{"formula": "Fe2TiO5 (ferric titanate)", "sg": "C2/c", "case": "(1 0 0) face, outermost layer O, subsurface Fe, O and TiO, from the bulk band edges", "xc": "r²SCAN+U", "ionization potential (IP) [eV]": 6.9}
{"formula": "ScNi2In", "sg": "Fm-3m", "case": "(100) surface, ending in 2 Ni over ScIn and, on the other side, ending in ScIn over 2 Ni", "xc": "r²SCAN", "average surface formation energy [J/m2]": 1.89, "isotropic part of the mean tensile surface stress [N/m]": 1.7}
{"formula": "Mg5Se4S", "sg": "Immm", "case": "Br_Se, Wyckoff 4j, (x, y, z) = (0.5, 0, 0.3), defect E_f minimized over growth conditions", "xc": "r²SCAN with HSE06 band edges", "formation energy E_f of the defect with charge +1 for a Fermi level at the top of the valence band [eV]": -1.87, "formation energy E_f of the defect with charge 0 for a Fermi level at the top of the valence band [eV]": 0.81}
{"formula": "beta-niobium monohydride", "xc": "r²SCAN", "shortest Nb–H distance [Å]": 1.93}
{"formula": "Zn2TiO4 (zinc orthotitanate)", "sg": "P4322", "case": "V_Ti", "xc": "r²SCAN with HSE06 band edges", "remark": "further charges may be stable", "number of unpaired electrons per defect of charge -3": 1, "number of unpaired electrons per defect of charge -4": 0.00}
{"formula": "Al2Mo3O12", "sg": "Pbcn", "case": "Al on Mo's site, site 8d at 0.15 0.1 0.38, in the growth that favours it most", "xc": "r²SCAN with HSE06 band edges", "remark": "further charges may be stable", "formation energy E_f of the defect with charge -2 for a Fermi level at the top of the valence band [eV]": 11.47, "formation energy E_f of the defect with charge -3 for a Fermi level at the top of the valence band [eV]": 16.01}
{"formula": "Sc2O3 (scandium(III) oxide)", "sg": "R-3c", "case": "(10-11) face, outermost layer O, subsurface Sc", "xc": "r²SCAN", "filled surface-state level above E_v [eV]": 0.77, "isotropic part of the surface stress tensor (positive for tension) [N/m]": -0.4}
{"formula": "Cu2InGaO4", "sg": "P-3m1", "case": "V_Ga, optimal growth conditions for forming the defect", "xc": "r²SCAN with HSE06 band edges", "formation energy with the Fermi level at midgap [eV]": 3.90}
{"formula": "MnP4", "sg": "Cc", "case": "self-trapped electron", "xc": "r²SCAN", "polaron self-trapping energy [eV]": 0.05, "level position below the CBM [eV]": 0.28, "distortion energy E_dist [eV]": 0.23}
{"formula": "SrTiO3 (strontium titanium oxide)", "sg": "R-3c", "case": "Eu_Sr, optimal growth conditions for forming the defect", "xc": "r²SCAN with HSE06 band edges", "remark": "By its imaginary polar vibration the perfect crystal would distort at 0 K, and these numbers are for the undistorted form", "formation energy with the Fermi level at midgap [eV]": -0.56}
{"formula": "Ta4Co5As5", "sg": "I-4", "case": "V_Ta", "xc": "r²SCAN with HSE06 band edges", "full width at half maximum of the emission band at room temperature for hole capture at charge -2 [eV]": 0.22}
{"formula": "PbIn2F4", "sg": "I4/mmm", "xc": "r²SCAN+rVV10", "shortest In–F distance [Å]": 2.45, "shortest Pb–F distance [Å]": 2.53}
{"formula": "zinc blende SiGe", "sg": "F-43m", "case": "(V_Si–V_Ge) defect complex, ordered alloy", "xc": "r²SCAN", "remark": "v_Ge–v_Si can rearrange into a lower defect", "charge-state transition level (−2/−1) referenced to the VBM [eV]": 0.50, "charge-state transition level (−3/−2) referenced to the VBM [eV]": 0.80}
{"formula": "MnNbF6", "sg": "P-1", "case": "(101) surface, ending in F over 2 F", "xc": "r²SCAN+U", "change in distance of the outermost F atoms from the slab midplane on relaxation [Å]": 0.06}
{"formula": "AgIn3P2Te2", "sg": "P-4m2", "case": "O on P's site", "xc": "r²SCAN+rVV10 with HSE06 band edges", "remark": "further charges may be stable", "acceptor ionization energy (−1/0) [eV]": 0.34, "charge-state transition level (−1/0) under the CBM [eV]": 0.39}
{"formula": "Zn2SeS", "sg": "P3m1", "case": "V_S (q = 0), sulfur-rich environment", "xc": "r²SCAN", "ΔE_f without atomic relaxation [eV]": 4.61, "change in net magnetic moment [Bohr magnetons]": 0.0}
{"formula": "(1 1 -1)-oriented M-type lutetium tantalate surface", "sg": "C2/c", "case": "outermost layer O, subsurface Lu", "xc": "r²SCAN", "bulk CBM minus lowest unoccupied surface-state energy [eV]": 0.18, "isotropic part of the surface stress tensor (positive for tension) [N/m]": 2.7}
{"formula": "ScRhF6", "sg": "R-3", "case": "F vacancy", "xc": "HSE", "charge-state transition level (0/+1) referenced to the VBM [eV]": 1.63, "donor ionization energy (0/+1) [eV]": 2.69, "acceptor ionization energy (−1/0) [eV]": 4.05, "charge-state transition level (−1/0) under the CBM [eV]": 0.27}
{"formula": "CaLaTi2O6", "sg": "Pmn21", "xc": "r²SCAN", "average volume per atom [A^3/atom]": 12}
{"formula": "RbBaScSi3O9", "sg": "P21/c", "case": "K_Ba", "xc": "r²SCAN with HSE06 band edges", "remark": "further charges may be stable", "ZPL of the conduction-band-to-defect transition (initial charge state 0) [eV]": 5.02, "Franck–Condon shift for electron capture at charge 0 [eV]": 1.36, "mean phonon energy ħω for electron capture at q = 0 [meV]": 74, "Huang–Rhys factor S (lower bound, electron capture, q = 0)": 18.4, "classical barrier for nonradiative electron capture in the 0 charge state [eV]": 2.46, "E_em (radiative e⁻ capture, initial charge 0) [eV]": 3.66}
{"formula": "(1 0 0)-oriented Pd5AgP surface", "sg": "P4/mmm", "case": "outermost layer a half layer of Pd2Ag, subsurface Pd3P", "xc": "r²SCAN", "change in distance of the outermost Pd atoms from the slab midplane on relaxation [Å]": -0.18, "change in distance of the outermost Ag atoms from the slab midplane on relaxation [Å]": -0.08}
{"formula": "ZnMoO4", "sg": "P2/c", "case": "Zn migration by the vacancy mechanism, charge: 2, path: the easiest", "xc": "r²SCAN on a learned potential's paths", "migration barrier [eV]": 1.25}
{"formula": "Sb2O3", "sg": "Pccn", "case": "Eu on Sb's site", "xc": "r²SCAN with HSE06 band edges", "remark": "further charges may be stable", "emission FWHM at room temperature for electron capture in charge state 0 [eV]": 0.46}
{"formula": "(1 1 0)-oriented NbS2Cl2 surface", "sg": "C2/m", "case": "outermost layer Cl, subsurface S", "xc": "r²SCAN+rVV10", "isotropic part of the surface stress tensor (positive for tension) [N/m]": 0.0}